First-principles data

When ScAlIn$_{2}$ [P4/mmm] is calculated with DFT (PBEsol), the density is 6.183 g/cm³, the mean distance to the nearest neighbour is 3.057 Å, the mean distance from Al to its 12 nearest neighbours is 3.059 Å and the mean distance from In to its 12 nearest neighbours is 3.059 Å. When AuGa$_{2}$ [Fm-3m] (under biaxial strain of +1.5% in the (001) plane) is calculated with DFT (PBEsol), the density is 9.815 g/cm³, the mean distance to the nearest neighbour is 2.645 Å, the shortest distance from Au to its first shell of neighbours is 2.645 Å, the longest distance from Au to its first shell of neighbours is 2.645 Å and the strain normal to the (001) plane is -1.945 %. We ran DFT (PBEsol) on L12 Pt$_{3}$In (under biaxial strain of -0.5% in the (001) plane) and found that its density is 18.33 g/cm³, its mean distance to the nearest neighbour is 2.809 Å, its shortest distance from In to its first shell of neighbours is 2.809 Å, its longest distance from In to its first shell of neighbours is 2.825 Å and its strain normal to the (001) plane is 0.612 %. Experimentally, unstrained Pt3In (yixunite, Pm-3m) has a density of 18.33 g/cm³ (given as specific gravity). When LaCuS$_{2}$ [R-3m] is calculated with r2SCAN meta-GGA, the density is 3.747 g/cm³, the mean distance to the nearest neighbour is 2.309 Å, the lattice constant a is 4.418 Å, the lattice constant c is 20.97 Å and the mean distance from the S site to its first shell of neighbours is 2.112 Å. As measured, LaCuS2 (monoclinic, P21/c) has a density of 5.3 g/cm³ (single crystal, X-ray density).